1. La-Y-Pd-Al compound LaYPd4Al2 [P-6m2], neutral vacant Pd site (Va_Pd) (10-fold site), supercell of 32 atoms: r2SCAN meta-GGA electronic DOS in a window of about ±0.4 eV centered on the Fermi energy 0.548 states/eV per atom
2. Zr4Ir3PtGa2Al2 [Imm2]: r2SCAN meta-GGA electronic DOS in a window of about ±0.4 eV centered on the Fermi energy 0.501 states/eV per atom
3. Sr-Ir-Ni compound Sr2IrNi [R3m]: r2SCAN meta-GGA electronic DOS in a window of about ±0.4 eV centered on the Fermi energy 1.138 states/eV per atom
4. Mg-In-Y-Ga compound Mg5InY8Ga2 [Cmmm], closely spaced dopants: HSE06 hybrid DFT electronic DOS in a window of about ±0.4 eV centered on the Fermi energy 0.613 states/eV per atom
5. ordered Zr0.25Ti0.75SSe [Cm]: rVV10 electronic DOS in a window of about ±0.4 eV centered on the Fermi energy 0.339 states/eV per atom, highest Γ-point phonon frequency of the simulation cell 333.5 cm-1
6. Hf2Ta2C3N [Pmmm]: HISS electronic DOS in a window of about ±0.4 eV centered on the Fermi energy 0.178 states/eV per atom
7. Y2In5Sn [Pbam]: r²SCAN+D3(BJ)-ATM electronic DOS in a window of about ±0.4 eV centered on the Fermi energy 0.397 states/eV per atom
8. Cu3Au-type PdCu3: HSE12s electronic DOS in a window of about ±0.4 eV centered on the Fermi energy 0.221 states/eV per atom